Calculated properties

zinc-blende CdTe (F-43m), As on Te's site next to Cl on Te's site, in its lowest form at each charge by r2SCAN (remark: not checked against measurements) -> relaxation volume in charge state 0 -15.8 Å^3, lowest (most negative or least positive) strain derivative of the formation energy among defect orientations, (001) biaxial tension, q = 0 26 meV/%, largest (most positive or least negative) strain derivative of the formation energy among defect orientations, (001) biaxial tension, q = 0 26 meV/%, lowest slope of formation energy vs. tensile strain among defect orientations, uniaxial stress along [110], charge 0 5 meV/%, dE_f/dε for uniaxial stress ∥ [110] (ε > 0 in tension, q = 0, max. over orientations) 20 meV/%
GaP (F-43m) with 6.25% of the P atoms replaced by Si (1.5×10²¹ cm⁻³), periodically doped with neutral impurities, r2SCAN cell parameters from before doping, excluding SOC by r2SCAN (remark: not checked against measurements) -> unfolded-band spectral weight at kF 69 %, proportion of the band's wavefunction weight on Si sites at E = EF 10 %, contribution of the replaced host atom to the band at the Fermi surface before doping 4.5 %
4H-silicon carbide, S–vacancy complex (SC–VC), lowest-energy configuration for each charge state by r2SCAN (remark: its two charges lie on unlike sites or axes; not checked against measurements) -> (+1/0) defect level above the top of the valence band 1.33 eV, pressure coefficient of ε(+1/0) − EV 5 meV/GPa, pressure dependence of the (+1/0) level depth below EC, d(EC − ET)/dP -3 meV/GPa
β-Si3N4(0001) with 6.0 NH2 and 6.0 NH per nm², band of the rock of NH2 bonded to Si (3 modes per cell) at the reacting site before the step N-H* + SiPh(OMe)3 → N-SiPh(OMe)2* + MeOH, 1.5 nm² cell by PBEsol (remark: such values missed their lab check in r2SCAN+rVV10) -> intensity-weighted band center in the harmonic approximation 869 cm⁻¹
clean InP(110), recoil ejection of P from the surface, 25° off-normal (outward) kick at a random open azimuth to the P with 3 P-In bonds to the surface, height 0.01 Å below the highest atom, 7.278 eV, one trajectory, 1.47 nm² cell, 0 K by r2SCAN molecular dynamics -> force pulling the P atom back toward the surface at 109.46 fs 0.51 eV/Å
HfAl3 (No. 139), N–vacancy complex (N_i–v_Hf), Al3Ti-type structure by RPBE + defect scattering theory (remark: not checked against measurements) -> direction-averaged residual resistivity per atomic percent in the dilute limit 35.7 μΩ cm per at.%
rupture of the Si–N bond of Si(NHSiH3)2(NH2)-NH2 (a molecular model of silicon nitride) by the HF2⁻ anion together with the NH4⁺ cation in water, explicit solvation by 3 extra waters, 1 molar etchant in preassociated form, associative channel by PBE0-D3(BJ)/SMD//B3LYP-D4 (remark: this method missed its lab check) -> Gibbs energy change ΔG for forming the prereaction complex from the separated reactants at 25 °C 3.7 kJ mol⁻¹, Gibbs free energy of the first transition state (Si-F bond formation) relative to the separated reactants at 25 °C 27.0 kJ mol⁻¹, Gibbs energy of the addition intermediate at 25 °C measured from the isolated reactants -32.0 kJ mol⁻¹, ΔG of TS2 vs. separated reactants (Si–N cleavage, 25 °C) -8.1 kJ mol⁻¹, relative Gibbs energy of the post-reaction complex (25 °C, separated reactants as zero) -66.6 kJ mol⁻¹
amorphous multicomponent oxide with In, Ga and Zn cations in a mole ratio of 2:1:2, O atom (bonded to 2 In and 2 Zn; 3.23 Å from the defect) at an O vacancy with one H 2.9 Å away (charge -1; as H on metal; the missing O was bonded to 2 Ga and 1 Zn; the metals nearest to the vacant site are In at 2.1 Å, In at 2.1 Å, Zn at 2.2 Å, Zn at 3.3 Å and Ga at 3.4 Å) by HSE06 on r2SCAN geometries (remark: such values missed their lab check; a learned potential made the glass; it may ionize in a larger cell; metals trap two of the electrons, and in HSE06 such forms are almost never as stable as charge +1; includes a lasting rearrangement of the glass) -> oxygen-17 quadrupolar coupling C_Q 2.46 MHz